Simulation summary

Formula  Symmetry  Theory  Result
PtPd2Cr  P4/mmm, #123  r²SCAN  mean Bader charge (Cr) 1.09 e; mean Bader charge (Pd) -0.23 e; mean Bader charge (Pt) -0.63 e
YScIrZn  F-43m  r²SCAN  wavelength (dip in reflectance) 540 nm; reflectance (dip in reflectance) 32 %
BaSrGa2Si2  P63/mmc  r²SCAN  unscreened plasma energy of free electrons 3.61 eV; least unscreened plasma energy over polarisations 2.51 eV; lowest plasmon 12.02 eV; sunlight absorbed by an opaque piece 58 %; daylight through a 10 nm film 32 %; width of hyperbolic range 0.13 eV
IrTi4Hf  C2/m, #12  r²SCAN  states at the Fermi level 0.81 per eV per atom
Ga6Ru5Ni  Immm, #71  r²SCAN  electrons per atom (filled shells, Ni 3d) 8.9; band centre from the Fermi level (filled shells, Ni 3d) -1.73 eV; electrons per atom (filled shells, Ru 4d) 7.5; band centre from the Fermi level (filled shells, Ru 4d) -2.07 eV; electrons per atom (filled shells, Ga 4s) 1.0; band centre from the Fermi level (filled shells, Ga 4s) -7.48 eV
WNiB  Pnma  r²SCAN  absorption of a small sphere in water (400 to 700 nm) 10 μm²/μm³; absorption of a small sphere in water (700 to 1350 nm) 3.7 μm²/μm³
HfTi2Ga  Cmcm  r²SCAN  bulk modulus 120 GPa
Al12Mg16F  Cm, #8  r²SCAN  formation energy -0.1 eV/atom